Calculated properties

| Compound | Symmetry | Case | Theory | Energy of substitution [eV] |
|---|---|---|---|---|
| Ga5AlP4As2 | Pm | Sb at the P position (site 1 of 4), 1/8 substitution | PET-OMAD-S+D3(BJ) (machine-learned potential) | 0.9 |